Computed values

When C_Ge-Bi_Ge in diamond-cubic Ge (at the measured lattice, charge +1, atom: Bi with 1 C at 2.39 Å and 3 Ge at 2.73 Å, part of the defect) is calculated with r²SCAN ΔSCF (remark: such values missed their lab check, which had only other elements; one k-point can split like atoms by about 0.3 eV; the frozen core may make Bi's shifts too large), the initial-state part of the Bi 4f shift (relative to Bi on Ge's site at charge +1) is 0.22 eV.